PBEsol+DMFT gives SrIrRh (No. 74) a largest paramagnetic-state d-shell local moment at long times of 0.120 μB, an instantaneous d-shell moment (maximum over sites) of 1.161 μB and a quasiparticle mass enhancement factor m*/m_b of 1.114.
r2SCAN gives LuSc2Ga2N5 (No. 166) (remark: doubtful) a Tr(κ_L)/3 at 300 K of 5.063 W/mK, a κ_L along the c axis at 300 K of 2.907 W/mK and a mean phonon thermal conductivity κ_ph at 300 K, excluding phonon-isotope scattering of 5.080 W/mK.
PBEsol predicts that InB4NAs4 (No. 160) (-1.2% equibiaxial strain in (10-10)) has a volume per atom of 13.8 Å³/atom.
PET-OMat-S (machine-learned potential) gives ZrGe2C3 (No. 44) a lowest q = 0 optical phonon frequency ν_opt (minus sign if imaginary) of 125.4 cm-1, a Tr(κ_L)/3 at 300 K of 47.30 W/mK and a mean phonon thermal conductivity κ_ph at 300 K, excluding phonon-isotope scattering of 65.53 W/mK.
HSE06+D3(BJ) gives AsN2F5 (No. 71) a bulk modulus K of 12 GPa.
PBEsol predicts that B2 RhIn (-3% equibiaxial strain in (001)) has a lowest q = 0 optical phonon frequency ν_opt (minus sign if imaginary) of 172.3 cm-1.
PET-OMAD-S (machine-learned potential) predicts that VTa2Nb2 (No. 12) has an E_form of 0.05 eV atom⁻¹.
MACE-MPA-0 (machine-learned potential) gives BaNiZn (No. 194) a bulk modulus K of 36 GPa.